With DFT (PBEsol), we obtain for the (100) surface of PbHg4Se5 in Imm2 (6.6 Å film) an electron affinity of 4.27 eV.
With HSE06 hybrid DFT, we obtain for orthorhombic Al3As2Sb(100) surface in No. 31 (12.4 Å film) an electron affinity of 4.08 eV.
With WC, we obtain for monoclinic Mg2TaN3(010) surface in No. 12 (9.2 Å film) an electron affinity of 4.04 eV.
With DFT-LDA, we obtain for the (010) surface of Sr5CaO6 in C2/m (10.8 Å film) an electron affinity of 1.52 eV.
With r2SCAN meta-GGA, we obtain for the (010) surface of KNaC2 in Pnma (8.2 Å film) an electron affinity of 0.85 eV.
Calculations on orthorhombic InAl2As3(100) surface in No. 31 (12.3 Å film) with PBEsol+D3 yield an electron affinity of 4.02 eV.
With mTASK, we obtain for orthorhombic GaAl4P4As(010) surface in No. 44 (9.7 Å film) an electron affinity of 3.80 eV.
Calculations on rhombohedral MnNiF6(11-20) surface in No. 148 (12.4 Å film) with HSE06 hybrid DFT yield an electron affinity of 8.64 eV.
With r2SCAN meta-GGA, we obtain for orthorhombic SnSi3(100) surface in No. 59 (10.1 Å film, hydrogen-capped) an electron affinity of 3.47 eV.
Calculations on a neutral vacancy on the tin sublattice (next to 6 S) in a sheet of Sn2PtS5Se (27-atom cell) with r2SCAN meta-GGA (remark: doubtful) yield an electron affinity of 4.61 eV.
With HISS, we obtain for the (010) surface of Ba2CaF6 in Immm (5.9 Å film) an electron affinity of 1.78 eV.
With HSE06 hybrid DFT, we obtain for the (010) surface of RhAsS in Pca21 (5.8 Å film) an electron affinity of 4.45 eV.
With DFT (PBEsol), we obtain for the (100) surface of BaMgBiF in P4/nmm (11.6 Å film) an electron affinity of 2.64 eV.
With r2SCAN meta-GGA, we obtain for rhombohedral AlBiS2(11-20) surface in No. 166 (7.0 Å film) an electron affinity of 4.27 eV.
With DFT (PBEsol), we obtain for trigonal KMnSbI6(11-20) surface in No. 149 (3.8 Å film) (remark: doubtful: a label or description may not fit the structure that was computed) an electron affinity of 4.47 eV.
With r2SCAN meta-GGA, we obtain for monoclinic BaZrWN4(110) surface in No. 11 (8.0 Å film) (remark: doubtful: the cells may differ in a second way, such as a distortion that only some of them made, so their differences needn't come from the stated change) an electron affinity of 1.70 eV.
Calculations on monoclinic Ca2WO5(001) surface in No. 5 (16.1 Å film) with HSE06 hybrid DFT yield an electron affinity of 1.23 eV.
Calculations on a freestanding sheet of monoclinic In3Ga3SSe5 in No. 8 (1 layer) with rVV10 yield an electron affinity of 4.67 eV.
With MS1, we obtain for a (110) slab of tetragonal magnesium carbodiimide (MgCN2) in No. 122 (15.8 Å film) (remark: doubtful: the cells may differ in a second way, such as a distortion that only some of them made, so their differences needn't come from the stated change) an electron affinity of 1.88 eV.
With HSE06 hybrid DFT, we obtain for tetragonal RaBe2P2(100) surface in No. 139 (7.5 Å film) an electron affinity of 3.55 eV.
With HSE06 hybrid DFT, we obtain for the (100) surface of CuIrS2 in P21/m (11.8 Å film) an electron affinity of 4.12 eV.
Calculations on monoclinic HgGeSe(010) surface in No. 11 (5.9 Å film) with HSE06 hybrid DFT yield an electron affinity of 3.72 eV.
Calculations on rhombohedral OsTlO3(11-20) surface in No. 148 (8.2 Å film) with DFT (PBEsol) yield an electron affinity of 4.23 eV.
Calculations on a freestanding sheet of triclinic C3NH5Br in No. 2 (1 layer) with r2SCAN+D3(BJ) yield an electron affinity of 2.93 eV.
With vdW-DF-cx, we obtain for monoclinic GaAlB2P4(010) surface in No. 8 (8.7 Å film) an electron affinity of 4.76 eV.
With r2SCAN meta-GGA, we obtain for orthorhombic YGe2NbO6(010) surface in No. 38 (12.4 Å film) an electron affinity of 3.11 eV.
With PBEsol+SOC, we obtain for orthorhombic LaCrS3(001) surface in No. 62 (6.5 Å film) an electron affinity of 3.93 eV.
With mTASK, we obtain for a neutral selenium-on-tellurium antisite (next to 2 Mo and 1 W) in a sheet of WMo2Se3Te3 (27-atom cell) (remark: doubtful) an electron affinity of 3.28 eV.
Calculations on triclinic BaSn2Te3(010) surface in No. 2 (7.0 Å film) with DFT (PBEsol) yield an electron affinity of 4.59 eV.
With r2SCAN+rVV10, we obtain for the (100) surface of Na2ZnPH in P21/m (17.9 Å film) an electron affinity of 0.92 eV.
With HSEsol, we obtain for monoclinic Cd2P3I(010) surface in No. 15 (9.3 Å film) an electron affinity of 4.06 eV.
With HSE06 hybrid DFT, we obtain for orthorhombic RbLi2F3(100) surface in No. 71 (5.8 Å film) an electron affinity of 0.83 eV.